When AgTmKO$_2$ (P2/m) is calculated with r2SCAN, the energy of formation is -2.44 eV per atom.
We ran r2SCAN on Rb$_2$Ni(SO$_4$)$_2$·6H$_2$O Tutton salt and found that its energy of formation is -1.36 eV per atom.
When Cu$_2$TaBaAs$_3$ (C2) is calculated with r2SCAN, the energy of formation is -0.62 eV per atom.
When Li2CdGe (Fm-3m) is calculated with r2SCAN, the energy of formation is -0.25 eV per atom.
When IrInCoS$_4$ (P4$_1$22) is calculated with r2SCAN+rVV10, the energy of formation is -0.55 eV per atom.
When TiCu$_2$O$_5$ (C2) is calculated with r2SCAN, the energy of formation is -1.57 eV per atom.
We ran r2SCANh on ordered Sr$_{0.5}$Ca$_{0.5}$HfTa$_2$O$_6$ (P2$_1$/m) and found that its energy of formation is -3.19 eV per atom.
When CdCu$_2$SiS$_4$ (I$\bar{4}$2m) is calculated with r2SCAN+rVV10, the energy of formation is -0.64 eV per atom.
When Co$_3$NbP$_2$ (Pm) is calculated with r2SCAN+rVV10, the energy of formation is -0.69 eV per atom.
When Ga$_3$Co$_2$ (I4/mmm) is calculated with r2SCAN, the energy of formation is -0.11 eV per atom.
When GeSiS (P6$_3$/mmc) is calculated with r2SCAN+rVV10, the energy of formation is -0.19 eV per atom.
We ran r2SCAN on NbCu$_5$O$_4$ (P2/c) and found that its energy of formation is -1.03 eV per atom.
In experiments on GeS2 (phase not stated), the formation enthalpy is -125.4 kJ/mol (298 K). We ran HSE06 on germanium disulphide (C2) and found that its energy of formation is -0.38 eV per atom.
When InSc$_3$Se$_4$ (P2/m) is calculated with r2SCAN+rVV10, the energy of formation is -1.70 eV per atom.
We ran r2SCAN on Co3WN5 (P3m1) and found that its energy of formation is 0.05 eV per atom.
When Al$_4$Cd$_7$CaAs$_4$S$_8$ (Cm) is calculated with r2SCAN+rVV10, the energy of formation is -0.85 eV per atom.
We ran r2SCAN on Mn4C3N (P-43m) and found that its energy of formation is 0.18 eV per atom.
We ran r2SCAN on beta-copper(I) aluminate and found that its energy of formation is -2.09 eV per atom.
We ran r2SCAN+rVV10 on TaAgSb$_2$Te$_6$ (Cm) and found that its energy of formation is -0.14 eV per atom.
We ran r2SCAN on Ru$_3$MoP$_2$ (Pmc2$_1$) and found that its energy of formation is -0.55 eV per atom.
In the lab, MgSe (phase not stated) shows a formation enthalpy of -272.9 kJ/mol, or -1.414 eV/atom. We ran r2SCAN+rVV10 on zincblende magnesium selenide and found that its energy of formation is -1.45 eV per atom.
When BAsO$_3$ (P$\bar{1}$) is calculated with r2SCAN+rVV10, the energy of formation is -1.84 eV per atom.
We ran r2SCANh on WIrGaO$_6$ (P4$_2$nm) and found that its energy of formation is -1.76 eV per atom.
When IrFe$_3$Ba$_2$As$_4$ (C222) is calculated with PBEsol, the energy of formation is -0.62 eV per atom.